DFT results

Within r²SCAN+rVV10, an inhibitor layer of butylamine (bound by BuNH2 + OH* → C4H10N* + H2O) on amorphous HfO2 with 6.7 OH per 100 Å² of surface (1.19 nm² slab cell, inhibitor loading 0.8 molecules/nm²) (remark: one patch of a glass that a learned potential made) is found to have a highest occupied level of the slab relative to vacuum of -5.65 eV and a slab CBM vs. vacuum of -1.36 eV.

Within DD-PBE0, substitutional N on the O site in amorphous In-Zn-O (In:Zn = 1:5) (O site, originally CN = 4 with r(Zn–O) = 2.08, 2.08 Å and r(In–O) = 2.20, 2.31 Å) (remark: a learned potential made the glass; not checked against measurements, and a related check on crystals missed; a single hole may be bound too weakly; one site in one model) is found to have a (+/0) charge transition level below the CBM of 0.91 eV, a (0/-) charge transition level below the CBM of 1.17 eV, a (+/0) charge transition level above the VBM of 1.90 eV and a (0/-) charge transition level above the VBM of 1.64 eV.